Computed values

With HSE06, we obtain for the inner-site C_N defect in an isolated WSi2N4 monolayer (remark: such sites, shapes and spins missed their lab check) a net magnetic moment from spin at q = -1 of 0.0 μ_B, a nearest-neighbour C–Si distance in charge state -1 of 1.77 Å and a Q_B(C) at q = -1 of -1.83 e.
With HSE06, we obtain for an O vacancy near the interface of Hf0.5Zr0.5O2/SiO2 on Si(001) (4.6 Å into the amorphous Hf0.5Zr0.5O2 from interface 2, the first interface of SiO2 with Hf0.5Zr0.5O2, at a site bonded to 2 Hf + 1 Zr) (remark: one site in one model) a total spin moment in charge state 0 of 0.00 μ_B and a shortest Zr-Hf internuclear distance across the vacancy with the defect in charge state 0 of 3.14 Å.
Calculations on N on Si's site with added H near the interface of pseudomorphic Si0.75Ge0.25 on Si(001) (0.3 Å into the Si0.75Ge0.25 from interface 1) with HSE06 (remark: one site in one model; the passivant doesn't stay bonded at the defect) yield a total spin moment in charge state 0 of 0.00 μ_B.
With RPBE-D3(0) on r²SCAN+rVV10 geometries, we obtain for one B atom on a free-standing trigonal-prismatic (1H) WSe2 monolayer with one missing Se in each face at the closest possible spacing (where it lands) (remark: bonds of the sheet break open) a total m_spin of 1 μ_B.
Calculations on O_i near the Al2O3/4H-SiC(0001) interface (5.0 Å into the 4H-SiC from interface 2, the C face, (000-1), of 4H-SiC against Al2O3, bonded to 1 C + 2 Si at charge +2, bonded to 3 Si at charge -2) with HSE06 (remark: one site in one model; involves a charge that breaks a bond of the interface's own) yield a total spin moment in charge state -1 of 1 μ_B, a shortest interatomic distance from the O atom to a bonded neighbour, C, charge state -1 of 1.389 Å, an IAO partial charge on O (charge state -1) of -0.65 e and a largest atomic Hirshfeld spin population, on C, charge state -1 of 0.56 μ_B.
With HSE06, we obtain for interstitial hydrogen near the interface of a HfO2/SiO2 stack on Si0.5Ge0.5(001) strained to the Si lattice (0.6 Å into the amorphous SiO2 from interface 1, the upper (001) face of Si0.5Ge0.5 against SiO2, bonded to 1 Ge + 1 Si at charge +1, bonded to 1 Si at charge -1) (remark: one site in one model; its rebonding leaves an atom further out short of a bond) a total spin moment in charge state 0 of 1 μ_B, a shortest interatomic distance from the H atom to a bonded neighbour, Si, charge state 0 of 1.481 Å, an IAO partial charge on H (charge state 0) of -0.18 e and a largest atomic Hirshfeld spin population, on Ge, charge state 0 of 0.45 μ_B.
Calculations on a Ga vacancy near the interface of HfO2 on GaN(0001) (0.9 Å into the GaN from interface 1, the Ga face, (0001), of GaN against HfO2, at a site bonded to 3 N + 1 O) with HSE06 (remark: one site in one model; the defect moves or rebonds away from this site) yield a total spin moment in charge state +3 of 0.00 μ_B and a R_min(N-N) across the vacancy (charge +3) of 1.10 Å.
With HSE06, we obtain for a near-interfacial V_O center in the SiO2 (amorphous)/β-Ga2O3(-201) stack (1.0 Å into the β-Ga2O3 from interface 1, at a site bonded to 3 Ga + 1 Si) (remark: one site in one model) a total spin moment in charge state 0 of 0.00 μ_B and a R_min(Ga-Ga) across the vacancy (charge 0) of 3.23 Å.
With HSE06, we obtain for interstitial H near the interface of HfSiO4 on Si(001) (0.6 Å into the Si from interface 1, the upper (001) face of Si against HfSiO4, bonded to 1 O at charge +1, bonded to 2 Hf at charge -1) (remark: one site in one model) a total spin moment in charge state 0 of 1 μ_B, a shortest interatomic distance from the H atom to a bonded neighbour, Si, charge state 0 of 1.573 Å, an IAO partial charge on H (charge state 0) of -0.10 e and a largest atomic Hirshfeld spin population, on Si, charge state 0 of 0.18 μ_B.
Calculations on oxygen-vacancy–selenium complex near the interface of an amorphous SiO2 film on amorphous InGaZnO4 (1.3 Å into the amorphous InGaZnO4 from interface 1) with HSE06 (remark: one site in one model; the passivant doesn't stay bonded at the defect) yield a total spin moment in charge state +6 of 0.00 μ_B, a shortest interatomic distance from the Se atom to a bonded neighbour, O, charge state +6 of 1.683 Å and an IAO partial charge on Se (charge state +6) of 1.72 e.
With HSE06, we obtain for Al substituting for the Si atom at a dangling-bond site (three C back bonds) near the interface between SiO2 and the polar faces of 4H-SiC (0.8 Å into the 4H-SiC from interface 1, the Si face, (0001), of 4H-SiC against SiO2) (remark: one site in one model) a total spin moment in charge state 0 of 0.00 μ_B, a shortest interatomic distance from the Al atom to a bonded neighbour, C, charge state 0 of 1.927 Å and an IAO partial charge on Al (charge state 0) of 0.95 e.
Calculations on an O vacancy with added H near the interface of SiO2 on Si(001) (0.3 Å into the Si from interface 1) with HSE06 (remark: one site in one model) yield a total spin moment in charge state +1 of 0.00 μ_B, a shortest interatomic distance from the H atom to a bonded neighbour, Si, charge state +1 of 1.579 Å and an IAO partial charge on H (charge state +1) of -0.21 e.
With HSE06, we obtain for an N dangling bond + F, backed by two Si, near the interface of Si3N4 on polar Al0.25Ga0.75N faces (1.8 Å into the amorphous Si3N4 from interface 2, the N face, (000-1), of Al0.25Ga0.75N against Si3N4) (remark: one site in one model) a total spin moment in charge state +1 of 1 μ_B, a shortest interatomic distance from the F atom to a bonded neighbour, N, charge state +1 of 1.447 Å, an IAO partial charge on F (charge state +1) of -0.23 e and a largest atomic Hirshfeld spin population, on N, charge state +1 of 0.76 μ_B.
Calculations on N_2O≡P in place of N_2O≡Si• near the interface of Si2N2O on Si(001) (3.4 Å into the amorphous Si2N2O from interface 2) with HSE06 (remark: one site in one model) yield a total spin moment in charge state 0 of 0.00 μ_B, a shortest interatomic distance from the P atom to a bonded neighbour, O, charge state 0 of 1.657 Å and an IAO partial charge on P (charge state 0) of 1.11 e.
With HSE06, we obtain for an As vacancy in the interfacial region of pseudomorphic In0.5Ga0.5As on InP(001) (0.8 Å into the In0.5Ga0.5As from interface 1, at a site bonded to 1 Ga + 3 In) (remark: one site in one model) a total spin moment in charge state +3 of 0.00 μ_B and a R_min(In-In) across the vacancy (charge +3) of 4.97 Å.
With HSE06, we obtain for oxygen-vacancy–sulfur complex near the interface of an amorphous HfO2 film on amorphous InGaZnO4 (5.7 Å into the amorphous HfO2 from interface 1) (remark: one site in one model; the passivant doesn't stay bonded at the defect; its depth differs with its charge) a total spin moment in charge state +3 of 1 μ_B, a shortest interatomic distance from the S atom to a bonded neighbour, O, charge state +3 of 1.609 Å, an IAO partial charge on S (charge state +3) of 0.43 e and a largest atomic Hirshfeld spin population, on S, charge state +3 of 0.71 μ_B.